r2SCAN+rVV10 run on chalcopyrite CdSnSb2(102) surface finished: surface energy = 0.58 J/m2